Calculated properties

* non-crystalline In–Ga–Zn oxide with [In]:[Ga]:[Zn] = 4:1:1, In atom (bonded to 6 O; 3.92 Å from the defect) at an O vacancy (charge 0; the missing O was bonded to 2 In and 1 Ga; nearest metals In at 1.6 Å, In at 1.8 Å, Ga at 2.8 Å, In at 3.2 Å and In at 3.9 Å): DFT-r2SCAN (remark: not checked against measurements; a learned potential made the glass; includes a lasting rearrangement of the glass; with the core hole its sign may differ) initial-state contribution to the In 1s binding energy shift from the average over In atoms in the defect-free film -0.47 eV, initial-state ΔBE(In 1s) vs. the same atom without the defect -0.10 eV
* InGaZnO4 in the amorphous phase, In atom (bonded to 5 O; 3.94 Å from the defect) at an O vacancy holding one H (charge +1; as H on metal; the missing O was bonded to 2 In, 1 Ga and 1 Zn; nearest metals Ga at 2.0 Å, In at 2.3 Å, Zn at 2.3 Å, In at 2.4 Å and Zn at 3.3 Å): DFT-r2SCAN (remark: not checked against measurements; a learned potential made the glass; without the cell's charged background, about 0.2 eV higher per unit of positive charge; with the core hole its sign may differ) initial-state contribution to the In 1s binding energy shift from the average over In atoms in the defect-free film -0.15 eV, initial-state ΔBE(In 1s) vs. the same atom without the defect 0.03 eV
* amorphous In-Ga-Zn oxide (In:Ga:Zn = 2:1:1), In atom (bonded to 6 O; 3.87 Å from the defect) (the higher in shift of 2 such) at an O vacancy holding two H (charge 0; as two H on metals; the missing O was bonded to 2 In and 2 Zn; nearest metals Zn at 2.0 Å, In at 2.1 Å, In at 2.2 Å, Zn at 2.5 Å and Zn at 3.4 Å): DFT-r2SCAN (remark: not checked against measurements; a learned potential made the glass; with the core hole its sign may differ) initial-state contribution to the In 1s binding energy shift from the average over In atoms in the defect-free film 0.11 eV, initial-state ΔBE(In 1s) vs. the same atom without the defect -0.02 eV
* amorphous In-Ga-Zn oxide (In:Ga:Zn = 2:1:2), In atom (bonded to 6 O; 3.58 Å from the defect) at an O vacancy (charge 0; the missing O was bonded to 1 In, 1 Ga and 1 Zn; nearest metals Ga at 1.5 Å, Zn at 1.6 Å, In at 2.2 Å, Zn at 3.3 Å and Zn at 3.4 Å): DFT-r2SCAN (remark: not checked against measurements; a learned potential made the glass; with the core hole its sign may differ) initial-state contribution to the In 1s binding energy shift from the average over In atoms in the defect-free film -0.11 eV, initial-state ΔBE(In 1s) vs. the same atom without the defect -0.08 eV
* non-crystalline In–Ga–Zn oxide with [In]:[Ga]:[Zn] = 4:2:3, In atom (bonded to 6 O; 2.61 Å from the defect) at interstitial H (charge -1; as a hydroxyl; nearest metals In at 2.6 Å, In at 2.7 Å, In at 3.0 Å, Zn at 3.0 Å and In at 3.2 Å): DFT-r2SCAN (remark: not checked against measurements; a learned potential made the glass; metals trap two of the electrons, and in HSE06 such forms are almost never as stable as charge +1; without the cell's charged background, about 0.2 eV higher per unit of positive charge; with the core hole its sign may differ) initial-state contribution to the In 1s binding energy shift from the average over In atoms in the defect-free film -0.26 eV, initial-state ΔBE(In 1s) vs. the same atom without the defect -0.10 eV
* non-crystalline In–Ga–Zn oxide with [In]:[Ga]:[Zn] = 3:2:1, In atom (bonded to 5 O; to 6 O without the defect; 2.28 Å from the defect) at an O vacancy (charge 0; the missing O was bonded to 3 In and 1 Ga; nearest metals Ga at 1.4 Å, In at 1.8 Å, In at 2.3 Å, In at 2.9 Å and Ga at 3.7 Å): DFT-r2SCAN (remark: not checked against measurements; a learned potential made the glass; the structure isn't a minimum in HSE06; with the core hole its sign may differ) initial-state contribution to the In 1s binding energy shift from the average over In atoms in the defect-free film 0.21 eV, initial-state ΔBE(In 1s) vs. the same atom without the defect 0.32 eV
* amorphous In-Ga-Zn oxide (In:Ga:Zn = 3:1:1), In atom (bonded to 5 O; 3.99 Å from the defect) at an O vacancy (charge 0; the missing O was bonded to 3 In; nearest metals In at 1.7 Å, In at 2.0 Å, In at 2.6 Å, Zn at 3.3 Å and In at 3.6 Å): DFT-r2SCAN (remark: not checked against measurements; a learned potential made the glass; with the core hole its sign may differ) initial-state contribution to the In 1s binding energy shift from the average over In atoms in the defect-free film -0.07 eV, initial-state ΔBE(In 1s) vs. the same atom without the defect 0.11 eV
* non-crystalline In–Ga–Zn oxide with [In]:[Ga]:[Zn] = 3:1:2, In atom (bonded to 5 O; to 6 O without the defect; 2.48 Å from the defect) at an O vacancy holding two H (charge +2; as one H on metal and a hydroxyl; the missing O was bonded to 2 In and 1 Ga; nearest metals In at 2.1 Å, In at 2.4 Å, Ga at 2.4 Å, Ga at 3.2 Å and Zn at 3.5 Å): DFT-r2SCAN (remark: not checked against measurements; a learned potential made the glass; without the cell's charged background, about 0.2 eV higher per unit of positive charge; with the core hole its sign may differ) initial-state contribution to the In 1s binding energy shift from the average over In atoms in the defect-free film -0.26 eV, initial-state ΔBE(In 1s) vs. the same atom without the defect 0.21 eV
* non-crystalline In–Ga–Zn oxide with [In]:[Ga]:[Zn] = 2:1:3, In atom (bonded to 5 O; 3.07 Å from the defect) at interstitial H (charge -1; as a hydroxyl; nearest metals In at 2.5 Å, Zn at 2.7 Å, In at 2.8 Å, In at 2.8 Å and In at 3.1 Å): DFT-r2SCAN (remark: not checked against measurements; a learned potential made the glass; it may ionize in a larger cell; metals trap two of the electrons, and in HSE06 such forms are almost never as stable as charge +1; includes a lasting rearrangement of the glass; without the cell's charged background, about 0.2 eV higher per unit of positive charge; with the core hole its sign may differ) initial-state contribution to the In 1s binding energy shift from the average over In atoms in the defect-free film 0.19 eV, initial-state ΔBE(In 1s) vs. the same atom without the defect -0.11 eV
* amorphous In-Ga-Zn oxide (In:Ga:Zn = 10:1:1), In atom (bonded to 5 O; 2.67 Å from the defect) at interstitial H (charge -1; as H on metal; nearest metals In at 1.8 Å, In at 2.7 Å, In at 2.7 Å, In at 3.1 Å and In at 3.1 Å): DFT-r2SCAN (remark: not checked against measurements; a learned potential made the glass; usually not the lowest form at this charge; without the cell's charged background, about 0.2 eV higher per unit of positive charge; with the core hole its sign may differ) initial-state contribution to the In 1s binding energy shift from the average over In atoms in the defect-free film 0.00 eV, initial-state ΔBE(In 1s) vs. the same atom without the defect 0.08 eV
* non-crystalline In–Ga–Zn oxide with [In]:[Ga]:[Zn] = 5:1:6, In atom (bonded to 4 O; 3.89 Å from the defect) at an O vacancy (charge +2; the missing O was bonded to 2 In and 1 Ga; nearest metals In at 2.2 Å, Ga at 2.5 Å, Zn at 3.2 Å, Zn at 3.3 Å and In at 3.3 Å): DFT-r2SCAN (remark: not checked against measurements; a learned potential made the glass; includes a lasting rearrangement of the glass; without the cell's charged background, about 0.2 eV higher per unit of positive charge; with the core hole its sign may differ) initial-state contribution to the In 1s binding energy shift from the average over In atoms in the defect-free film 0.46 eV, initial-state ΔBE(In 1s) vs. the same atom without the defect -0.12 eV
* amorphous indium-gallium oxide (1:1 In:Ga), In atom (bonded to 5 O; 2.67 Å from the defect) at interstitial H (charge +1; as a hydroxyl; nearest metals Ga at 2.4 Å, In at 2.7 Å, Ga at 2.8 Å, In at 2.9 Å and In at 3.1 Å): DFT-r2SCAN (remark: not checked against measurements; a learned potential made the glass; includes a lasting rearrangement of the glass; without the cell's charged background, about 0.2 eV higher per unit of positive charge; with the core hole its sign may differ) initial-state contribution to the In 1s binding energy shift from the average over In atoms in the defect-free film 0.57 eV, initial-state ΔBE(In 1s) vs. the same atom without the defect 0.33 eV
* non-crystalline In–Ga–Zn oxide with [In]:[Ga]:[Zn] = 1:2:1, In atom (bonded to 5 O; 3.50 Å from the defect) at an O vacancy holding two H (charge +2; as one H on metal and a hydroxyl; the missing O was bonded to 1 In, 2 Ga and 1 Zn; nearest metals Zn at 1.8 Å, In at 2.0 Å, Ga at 2.4 Å, Ga at 2.8 Å and Ga at 3.2 Å): DFT-r2SCAN (remark: not checked against measurements; a learned potential made the glass; includes a lasting rearrangement of the glass; without the cell's charged background, about 0.2 eV higher per unit of positive charge; with the core hole its sign may differ) initial-state contribution to the In 1s binding energy shift from the average over In atoms in the defect-free film 0.14 eV, initial-state ΔBE(In 1s) vs. the same atom without the defect 0.20 eV
* non-crystalline In–Ga–Zn oxide with [In]:[Ga]:[Zn] = 5:1:3, In atom (bonded to 6 O; 2.94 Å from the defect) at interstitial H (charge -1; as H on metal; nearest metals Zn at 1.6 Å, Zn at 1.7 Å, Zn at 2.9 Å, In at 2.9 Å and Ga at 3.0 Å): DFT-r2SCAN (remark: not checked against measurements; a learned potential made the glass; usually not the lowest form at this charge; without the cell's charged background, about 0.2 eV higher per unit of positive charge; with the core hole its sign may differ) initial-state contribution to the In 1s binding energy shift from the average over In atoms in the defect-free film -0.29 eV, initial-state ΔBE(In 1s) vs. the same atom without the defect -0.09 eV
* amorphous In-Zn oxide (In:Zn = 1:3), In atom (bonded to 5 O; to 6 O without the defect; 3.61 Å from the defect) at an O vacancy holding one H (charge -1; as H on metal; the missing O was bonded to 1 In and 3 Zn; nearest metals Zn at 1.5 Å, Zn at 2.0 Å, Zn at 2.1 Å, In at 2.1 Å and In at 3.5 Å): DFT-r2SCAN (remark: not checked against measurements; a learned potential made the glass; it may ionize in a larger cell; metals trap two of the electrons, and in HSE06 such forms are almost never as stable as charge +1; without the cell's charged background, about 0.2 eV higher per unit of positive charge; with the core hole its sign may differ) initial-state contribution to the In 1s binding energy shift from the average over In atoms in the defect-free film -0.29 eV, initial-state ΔBE(In 1s) vs. the same atom without the defect 0.10 eV
* non-crystalline In–Ga–Zn oxide with [In]:[Ga]:[Zn] = 2:2:1, In atom (with a share of the trapped electrons; neighbours O at 2.15, 2.17, 2.19 and 2.30 Å; nearest metal In at 2.91 Å; 2.95 Å from the defect) at interstitial H (charge -1; as a hydroxyl; nearest metals Zn at 2.5 Å, Ga at 2.5 Å, In at 2.8 Å, Zn at 2.8 Å and In at 3.0 Å): DFT-r2SCAN (remark: not checked against measurements; a learned potential made the glass; metals trap two of the electrons, and in HSE06 such forms are almost never as stable as charge +1; without the cell's charged background, about 0.2 eV higher per unit of positive charge; with the core hole its sign may differ) initial-state contribution to the In 1s binding energy shift from the average over In atoms in the defect-free film 0.37 eV, initial-state ΔBE(In 1s) vs. the same atom without the defect 0.25 eV
* amorphous In2O3, In atom (bonded to 5 O; to 6 O without the defect; 2.65 Å from the defect) at an O vacancy holding one H (charge +1; as H on metal; the missing O was bonded to 3 In; nearest metals In at 2.3 Å, In at 2.7 Å, In at 2.8 Å, In at 2.8 Å and In at 3.6 Å): DFT-r2SCAN (remark: not checked against measurements; a learned potential made the glass; without the cell's charged background, about 0.2 eV higher per unit of positive charge; with the core hole its sign may differ) initial-state contribution to the In 1s binding energy shift from the average over In atoms in the defect-free film 0.03 eV, initial-state ΔBE(In 1s) vs. the same atom without the defect 0.28 eV
* non-crystalline In–Ga–Zn oxide with [In]:[Ga]:[Zn] = 2:3:1, In atom (neighbours O at 2.07, 2.08, 2.11, 2.20, 2.27 and 2.35 Å; nearest metal In at 3.03 Å; 3.05 Å from the defect) at interstitial H (charge +1; as a hydroxyl; nearest metals In at 2.7 Å, In at 2.8 Å, In at 2.9 Å, In at 2.9 Å and In at 3.0 Å): DFT-r2SCAN (remark: not checked against measurements; a learned potential made the glass; without the cell's charged background, about 0.2 eV higher per unit of positive charge; with the core hole its sign may differ) initial-state contribution to the In 1s binding energy shift from the average over In atoms in the defect-free film -0.01 eV, initial-state ΔBE(In 1s) vs. the same atom without the defect 0.39 eV
* amorphous indium-gallium oxide (2:1 In:Ga), In atom (bonded to 5 O; 2.87 Å from the defect) at interstitial H (charge -1; as H on metal; nearest metals Ga at 1.8 Å, In at 1.8 Å, In at 2.9 Å, Ga at 3.0 Å and Ga at 3.3 Å): DFT-r2SCAN (remark: not checked against measurements; a learned potential made the glass; usually not the lowest form at this charge; without the cell's charged background, about 0.2 eV higher per unit of positive charge; with the core hole its sign may differ) initial-state contribution to the In 1s binding energy shift from the average over In atoms in the defect-free film -0.13 eV, initial-state ΔBE(In 1s) vs. the same atom without the defect -0.01 eV